Computed values

compound; space group; case; method; remark; result
HfO2(001) (monoclinic, clean surface); -; "surface Hf atom (bonded to 6 O and H; 1.2 Å below the adsorbate-free surface's top heavy atom) beside reacted B2H6 (split into BH2 (on Hf and O) and BH4 (on Hf)), coverage 0.95 per nm²"; PBEsol ΔSCF on r²SCAN+rVV10 geometries; "its lab check passed, but had no case like this; the surface is metastable, as it has a lower form; other products may be lower; less sure for a transition metal in a compound"; Hf 4f7/2 binding energy shift relative to the substrate peak 0.22 eV
homogeneous gas reaction in which VCl4 and AlI3 swap ligands to yield VCl3I and AlClI2; -; -; ωB97M-V//ωB97X-D3(BJ); not checked against measurements; "enthalpy of reaction at 298 K -6.1 kJ mol⁻¹; ΔG_rxn (100 °C, 1 bar) -14.2 kJ mol⁻¹; ΔG_rxn (200 °C, 1 bar) -16.3 kJ mol⁻¹; ΔG_rxn (300 °C, 1 bar) -18.4 kJ mol⁻¹; ΔG_rxn (400 °C, 1 bar) -20.6 kJ mol⁻¹"
silicon carbodiimide nitride; Aea2, #41; point defect Nb_{Si}; HSE06; "less sure for a partly filled d or f shell; the host's gap may be too narrow; this method missed its lab check"; "E(0/+) - E_VBM 2.65 eV; E_CBM - E(0/+) 3.13 eV; E(−/0) - E_VBM 4.04 eV; E_CBM - E(−/0) 1.74 eV"
heavily magnesium-doped InAlP2 (P-4m2) with 12.5% aluminum-site substitution (1.4×10²¹ cm⁻³); -; ordered alloy, periodic array of neutral dopants, at the undoped r2SCAN lattice, no spin-orbit coupling; TASK on r²SCAN geometries; not checked against measurements; "EC at 0.21 of ΓZ minus E_CBM (undoped host) 0.108 eV; variation with doping of Ec − E_CBM for the valley at 0.21 of the way from Γ to Z 0.019 eV; energy of the conduction valley at R relative to the band edge in the undoped host 0.102 eV; change on doping of the conduction-band valley energy at R relative to EC -0.021 eV"